DFT results

## a single W adatom on Ta(110) with Mn in a quarter of its top layer
transition-state theory on r2SCAN+rVV10 with PBEsol's prefactor results
remark: not checked against measurements; the clean slab's structure differs between functionals; the added element's arrangement is assumed
hopping rate per path in the easiest direction at 25 °C: 2.4e-14 s⁻¹
hopping rate per path in the easiest direction at 100 °C: 4.2e-09 s⁻¹
hopping rate per path in the easiest direction at 250 °C: 0.0040 s⁻¹
hopping rate per path in the easiest direction at 400 °C: 8.3 s⁻¹

## a single Au adatom on monolayer 1T-HfS2
transition-state theory on PBEsol with r2SCAN+rVV10's prefactor results
remark: the same calculation in r2SCAN+rVV10 missed its lab check on barriers
hopping rate per path in the easiest direction at 25 °C: 3.7e+08 s⁻¹
hopping rate per path in the easiest direction at 100 °C: 2.3e+09 s⁻¹
hopping rate per path in the easiest direction at 250 °C: 1.9e+10 s⁻¹
hopping rate per path in the easiest direction at 400 °C: 5.9e+10 s⁻¹

## lone In ad-atom directly on TaC(100), with no layer in between
transition-state theory on RPBE with r2SCAN+rVV10's prefactor results
remark: the same calculation in r2SCAN+rVV10 missed its lab check on barriers; only a scale, as the barrier is under 3 kT
hopping rate per path in the easiest direction at 400 °C: 5.5e+10 s⁻¹

## a single Mn adatom on V(110)
transition-state theory on PBEsol results
remark: the same calculation in r2SCAN+rVV10 missed its lab check on barriers; functionals disagree on its spin
hopping rate per path in the easiest direction at 25 °C: 9.6e+08 s⁻¹
hopping rate per path in the easiest direction at 100 °C: 4.6e+09 s⁻¹
hopping rate per path in the easiest direction at 250 °C: 2.8e+10 s⁻¹
hopping rate per path in the easiest direction at 400 °C: 7.5e+10 s⁻¹

## single Mn adatom on 3% biaxially tensile-strained Cu(110)
transition-state theory on r2SCAN+rVV10 results
remark: not checked against measurements; the adatom is metastable, as it's lower once it enters or rearranges the surface
hopping rate per path in the easiest direction at 25 °C: 2e+10 s⁻¹
hopping rate per path in the easiest direction at 100 °C: 5e+10 s⁻¹

## a single Co adatom on Mo(110) with Ag in a quarter of its top layer
transition-state theory on PBEsol with r2SCAN+rVV10's prefactor results
remark: not checked against measurements; functionals disagree on its spin; the added element's arrangement is assumed
hopping rate per path in the easiest direction at 25 °C: 1.4e-09 s⁻¹
hopping rate per path in the easiest direction at 100 °C: 2.8e-05 s⁻¹
hopping rate per path in the easiest direction at 250 °C: 2.2 s⁻¹
hopping rate per path in the easiest direction at 400 °C: 1200 s⁻¹

## single adatom of Mn on a one-layer-thick MoSe2 sheet
transition-state theory on rev-vdW-DF2 with r2SCAN+rVV10's prefactor results
remark: the same calculation in r2SCAN+rVV10 missed its lab check on barriers; a closer site of lower spin may have been missed
hopping rate per path in the easiest direction at 25 °C: 3.5e+09 s⁻¹
hopping rate per path in the easiest direction at 100 °C: 1.5e+10 s⁻¹
hopping rate per path in the easiest direction at 250 °C: 7.3e+10 s⁻¹
hopping rate per path in the easiest direction at 400 °C: 1.8e+11 s⁻¹

## a single W adatom on Ru(0001) with Ag in a quarter of its top layer
transition-state theory on r2SCAN+rVV10 with PBEsol's prefactor results
remark: not checked against measurements; the slab's magnetism may be an artefact; the added element's arrangement is assumed
hopping rate per path in the easiest direction at 25 °C: 7.1e-31 s⁻¹
hopping rate per path in the easiest direction at 100 °C: 2.6e-22 s⁻¹
hopping rate per path in the easiest direction at 250 °C: 1.5e-12 s⁻¹
hopping rate per path in the easiest direction at 400 °C: 3.7e-07 s⁻¹

## Ir adatom on Ag(100)
transition-state theory on PBEsol with r2SCAN+rVV10's prefactor results
remark: the same calculation in r2SCAN+rVV10 missed its lab check on barriers; functionals disagree on its spin
hopping rate per path in the easiest direction at 25 °C: 8.3e-11 s⁻¹
hopping rate per path in the easiest direction at 100 °C: 2.9e-06 s⁻¹
hopping rate per path in the easiest direction at 250 °C: 0.44 s⁻¹
hopping rate per path in the easiest direction at 400 °C: 330 s⁻¹

## single Mn adatom on 1.5% biaxially tensile-strained Rh(111)
transition-state theory on RPBE with PBEsol's prefactor results
remark: not checked against measurements
hopping rate per path in the easiest direction at 25 °C: 2e+10 s⁻¹
hopping rate per path in the easiest direction at 100 °C: 5.1e+10 s⁻¹

## a single F adatom on Nb(110)
transition-state theory on PBEsol with r2SCAN+rVV10's prefactor results
remark: the same calculation in r2SCAN+rVV10 missed its lab check on barriers
hopping rate per path in the easiest direction at 25 °C: 9.7e+08 s⁻¹
hopping rate per path in the easiest direction at 100 °C: 5.2e+09 s⁻¹
hopping rate per path in the easiest direction at 250 °C: 3.5e+10 s⁻¹
hopping rate per path in the easiest direction at 400 °C: 1e+11 s⁻¹

## lone Ga ad-atom directly on MgO(100), with no layer in between
transition-state theory on HSE06//r2SCAN+rVV10 with r2SCAN+rVV10's prefactor results
remark: the same calculation in r2SCAN+rVV10 missed its lab check on barriers; only a scale, as the barrier is under 3 kT
hopping rate per path in the easiest direction at 250 °C: 1.2e+11 s⁻¹
hopping rate per path in the easiest direction at 400 °C: 2.1e+11 s⁻¹

## Cl adatom on Ir(100)
transition-state theory on RPBE with r2SCAN+rVV10's prefactor results
remark: the same calculation in r2SCAN+rVV10 missed its lab check on barriers
hopping rate per path in the easiest direction at 25 °C: 2.4e+08 s⁻¹
hopping rate per path in the easiest direction at 100 °C: 1.8e+09 s⁻¹
hopping rate per path in the easiest direction at 250 °C: 1.9e+10 s⁻¹
hopping rate per path in the easiest direction at 400 °C: 7.2e+10 s⁻¹

## single Co adatom on monolayer h-BN under 3% of biaxial tension
transition-state theory on PBEsol with r2SCAN+rVV10's prefactor results
remark: the same calculation in r2SCAN+rVV10 missed its lab check on barriers; a closer site of lower spin may have been missed
hopping rate per path in the easiest direction at 25 °C: 3.3e+07 s⁻¹
hopping rate per path in the easiest direction at 100 °C: 3.3e+08 s⁻¹
hopping rate per path in the easiest direction at 250 °C: 4.7e+09 s⁻¹
hopping rate per path in the easiest direction at 400 °C: 2e+10 s⁻¹

## isolated Na atom on TiN(111) capped with a complete layer of O on the lattice sites of the next N layer
transition-state theory on rev-vdW-DF2 with r2SCAN+rVV10's prefactor results
remark: the same calculation in r2SCAN+rVV10 missed its lab check on barriers; an idealized termination
hopping rate per path in the easiest direction at 25 °C: 1.9e+10 s⁻¹
hopping rate per path in the easiest direction at 100 °C: 5.3e+10 s⁻¹

## a single Mo adatom on Ti(0001)
transition-state theory on r2SCAN+rVV10 with PBEsol's prefactor results
remark: this method missed its lab check on barriers; functionals disagree on its spin; only a scale, as the barrier is under 3 kT
hopping rate per path in the easiest direction at 25 °C: 2.5e+11 s⁻¹

## single Co adatom on one layer of pseudomorphic Ru on Pt(111)
transition-state theory on r2SCAN+rVV10 with PBEsol's prefactor results
remark: not checked against measurements; the slab's magnetism may be an artefact; the added element's arrangement is assumed
hopping rate per path in the easiest direction at 25 °C: 3.4e+10 s⁻¹
hopping rate per path in the easiest direction at 100 °C: 8.7e+10 s⁻¹

## lone O ad-atom directly on RuAl(110), with no layer in between
transition-state theory on r2SCAN+rVV10 with rev-vdW-DF2's prefactor results
remark: this method missed its lab check on barriers; the slab's magnetism may be an artefact
hopping rate per path in the easiest direction at 25 °C: 2.5 s⁻¹
hopping rate per path in the easiest direction at 100 °C: 830 s⁻¹
hopping rate per path in the easiest direction at 250 °C: 630000 s⁻¹
hopping rate per path in the easiest direction at 400 °C: 2.5e+07 s⁻¹

## a single Na adatom on bare Si(100), with buckled dimers (p(2×2))
transition-state theory on r2SCAN+rVV10 results
remark: this method missed its lab check on barriers; probably depends on the cell's size; the prefactor is assumed, and may be tenfold off; only a scale, as the barrier is under 3 kT
hopping rate per path in the easiest direction at 400 °C: 9.9e+10 s⁻¹

## Ti adatom on single-layer 1T-ZrS2
transition-state theory on r2SCAN+rVV10 results
remark: this method missed its lab check on barriers; may depend on the cell and k-mesh
hopping rate per path in the easiest direction at 25 °C: 3.8e-07 s⁻¹
hopping rate per path in the easiest direction at 100 °C: 0.0028 s⁻¹
hopping rate per path in the easiest direction at 250 °C: 73 s⁻¹
hopping rate per path in the easiest direction at 400 °C: 20000 s⁻¹

## single Al adatom on the adsorbate-free W-terminated WC(0001) face
transition-state theory on r2SCAN+rVV10 results
remark: this method missed its lab check on barriers; only a scale, as the barrier is under 3 kT
hopping rate per path in the easiest direction at 100 °C: 2.5e+11 s⁻¹
hopping rate per path in the easiest direction at 250 °C: 5.2e+11 s⁻¹
hopping rate per path in the easiest direction at 400 °C: 7.8e+11 s⁻¹

## isolated Cu adatom on Al(111) with 25% Ru in the top layer
transition-state theory on r2SCAN+rVV10 results
remark: not checked against measurements; the adatom is metastable, as it's lower once it enters or rearranges the surface; the adatom is partly embedded, or the surface buckles under it; the added element's arrangement is assumed
hopping rate per path in the easiest direction at 25 °C: 0.0022 s⁻¹
hopping rate per path in the easiest direction at 100 °C: 2.7 s⁻¹
hopping rate per path in the easiest direction at 250 °C: 8700 s⁻¹
hopping rate per path in the easiest direction at 400 °C: 770000 s⁻¹

## lone Fe adatom on the bare (001) facet of tetragonal W2N (isotypic with β-Mo2N)
transition-state theory on r2SCAN+rVV10 with rev-vdW-DF2's prefactor results
remark: this method missed its lab check on barriers; the adatom is only metastable, as it can enter the surface; the adatom is metastable, as it's lower once it enters or rearranges the surface; the slab's magnetism may be an artefact; the surface is metastable, as it has a lower form
hopping rate per path in the easiest direction at 25 °C: 7.6e-06 s⁻¹
hopping rate per path in the easiest direction at 100 °C: 0.028 s⁻¹
hopping rate per path in the easiest direction at 250 °C: 320 s⁻¹
hopping rate per path in the easiest direction at 400 °C: 57000 s⁻¹

## Cu adatom on Re(0001)
transition-state theory on r2SCAN+rVV10 results
remark: this method missed its lab check on barriers
hopping rate per path in the easiest direction at 25 °C: 1.3e+09 s⁻¹
hopping rate per path in the easiest direction at 100 °C: 5.7e+09 s⁻¹
hopping rate per path in the easiest direction at 250 °C: 3.2e+10 s⁻¹
hopping rate per path in the easiest direction at 400 °C: 8.4e+10 s⁻¹